Computed values

r2SCAN run on CaNi4In6 in I-42m finished: absorption of a small sphere in water (400 to 700 nm) = 11 μm²/μm³, absorption of a small sphere in water (700 to 1350 nm) = 3.7 μm²/μm³
r2SCAN run on Mg5Zn24 in I-43m finished: absorption of a small sphere in water (400 to 700 nm) = 6.3 μm²/μm³, absorption of a small sphere in water (700 to 1350 nm) = 1.7 μm²/μm³
r2SCAN run on V4Fe3Ru in P4/mmm finished: absorption of a small sphere in water (400 to 700 nm) = 9.4 μm²/μm³, absorption of a small sphere in water (700 to 1350 nm) = 5.0 μm²/μm³
r2SCAN run on Mg5Au3Sn in P63/mcm finished: absorption of a small sphere in water (400 to 700 nm) = 12 μm²/μm³, absorption of a small sphere in water (700 to 1350 nm) = 1.8 μm²/μm³
r2SCAN run on WCrCo2 in P4/mmm finished: absorption of a small sphere in water (400 to 700 nm) = 8.0 μm²/μm³, absorption of a small sphere in water (700 to 1350 nm) = 2.8 μm²/μm³
r2SCAN run on Au5Zn4Bi in P4/mmm finished: absorption of a small sphere in water (400 to 700 nm) = 11 μm²/μm³, absorption of a small sphere in water (700 to 1350 nm) = 2.4 μm²/μm³
r2SCAN run on Ti2AgGa3 in Imm2 finished: absorption of a small sphere in water (400 to 700 nm) = 12 μm²/μm³, absorption of a small sphere in water (700 to 1350 nm) = 5.3 μm²/μm³
r2SCAN run on Au6ZnGe2 in C2/m finished: absorption of a small sphere in water (400 to 700 nm) = 15 μm²/μm³, absorption of a small sphere in water (700 to 1350 nm) = 3.2 μm²/μm³
r2SCAN run on Sr2ZnGeSi2 in P63/mmc finished: absorption of a small sphere in water (400 to 700 nm) = 14 μm²/μm³, absorption of a small sphere in water (700 to 1350 nm) = 6.4 μm²/μm³
r2SCAN+U run on BaNdMn2O5 in P4/mmm finished: absorption of a small sphere in water (400 to 700 nm) = 2.1 μm²/μm³, absorption of a small sphere in water (700 to 1350 nm) = 18 μm²/μm³
r2SCAN+rVV10 run on Ac4Ir2S in R-3m finished: absorption of a small sphere in water (400 to 700 nm) = 17 μm²/μm³, absorption of a small sphere in water (700 to 1350 nm) = 6.3 μm²/μm³
r2SCAN run on SrMg2Ga2 in I4/mmm finished: absorption of a small sphere in water (400 to 700 nm) = 21 μm²/μm³, absorption of a small sphere in water (700 to 1350 nm) = 6.2 μm²/μm³
r2SCAN run on Mg2RuAl in P4mm finished: absorption of a small sphere in water (400 to 700 nm) = 16 μm²/μm³, absorption of a small sphere in water (700 to 1350 nm) = 5.4 μm²/μm³
r2SCAN run on YPtAl6 in P4/mmm finished: absorption of a small sphere in water (400 to 700 nm) = 12 μm²/μm³, absorption of a small sphere in water (700 to 1350 nm) = 4.4 μm²/μm³
r2SCAN run on Y2Ir2Zn in C2/c finished: absorption of a small sphere in water (400 to 700 nm) = 14 μm²/μm³, absorption of a small sphere in water (700 to 1350 nm) = 5.0 μm²/μm³
r2SCAN run on Sc2CO in C2/c finished: absorption of a small sphere in water (400 to 700 nm) = 13 μm²/μm³, absorption of a small sphere in water (700 to 1350 nm) = 5.2 μm²/μm³
r2SCAN run on Mg2CuGe2 in C2/m finished: absorption of a small sphere in water (400 to 700 nm) = 8.4 μm²/μm³, absorption of a small sphere in water (700 to 1350 nm) = 6.6 μm²/μm³
r2SCAN run on WRu3 in P63/mmc finished: absorption of a small sphere in water (400 to 700 nm) = 6.6 μm²/μm³, absorption of a small sphere in water (700 to 1350 nm) = 3.4 μm²/μm³
r2SCAN run on Mn2Co3Zn in Cmmm finished: absorption of a small sphere in water (400 to 700 nm) = 12 μm²/μm³, absorption of a small sphere in water (700 to 1350 nm) = 6.6 μm²/μm³
r2SCAN run on YRuAl11 in C2/m finished: absorption of a small sphere in water (400 to 700 nm) = 9.6 μm²/μm³, absorption of a small sphere in water (700 to 1350 nm) = 2.7 μm²/μm³
r2SCAN run on WPd2Cu in R3m finished: absorption of a small sphere in water (400 to 700 nm) = 13 μm²/μm³, absorption of a small sphere in water (700 to 1350 nm) = 3.8 μm²/μm³
r2SCAN run on Sr3Mg4Ga4 in Immm finished: absorption of a small sphere in water (400 to 700 nm) = 22 μm²/μm³, absorption of a small sphere in water (700 to 1350 nm) = 6.5 μm²/μm³
r2SCAN run on Y4AlSi3 in Pmm2 finished: absorption of a small sphere in water (400 to 700 nm) = 14 μm²/μm³, absorption of a small sphere in water (700 to 1350 nm) = 7.8 μm²/μm³
r2SCAN run on PuZn2P2 in P-3m1 finished: absorption of a small sphere in water (400 to 700 nm) = 7.9 μm²/μm³, absorption of a small sphere in water (700 to 1350 nm) = 7.4 μm²/μm³